Simulation summary

DD-PBE0 on HSE06 geometries predicts that Mg on Al's site next to Zr on Al's site in α-Al2O3 (R-3c) (charge +1, spin 1/2, about C1 symmetry, nucleus: O with 3 Al at 1.84 to 2.02 Å and 1 Mg at 2.37 Å, with the most spin) has an isotropic ¹⁷O hyperfine coupling a of -57.2 MHz, an axial ¹⁷O hyperfine coupling b (A∥ = a + 2b) of -104 MHz, a quadrupole coupling eQVzz/h of ¹⁷O of -11.3 MHz and a net spin on the atom (in its Voronoi cell) of 0.655 electrons.
HSE06 gives an Ag dopant on a Hf site in monoclinic HfO₂ (charge +2, spin 1/2, about C1 symmetry, nucleus: O with 1 Ag at 2.02 Å and 2 Hf at 2.16 to 2.22 Å, 2.63 Å from the atom with the most spin) an isotropic ¹⁷O hyperfine coupling a of -7.54 MHz, an axial ¹⁷O hyperfine coupling b (A∥ = a + 2b) of -7.18 MHz, a quadrupole coupling eQVzz/h of ¹⁷O of -11.7 MHz, a field-gradient asymmetry η of 0.37, a net spin on the atom (in its Voronoi cell) of 0.042 electrons and a net s spin on the atom (in its PAW sphere) of 0.001 electrons.